First-principles data

DFT (LDA) predicts that TiVInC (P-3m1) has an electronic density of states near the Fermi level (within about 0.2 eV) of 0.586 states/eV per atom. HISS predicts that K2Li2SeTe (P4mm, #99) (under uniaxial strain of -2.4% in the [110] direction) has a V/N of 26.8 A^3/atom. DFT-PBEsol gives CaScPt2Al (I-4m2, #119) a resistivity ρ at 300 K of 22.2 micro-ohm cm. DFT-PBEsol predicts that Cr2In (I4/mmm, #139) has a lowest Γ-point phonon frequency excluding acoustic modes (imaginary reported as negative) of 164.3 cm⁻¹.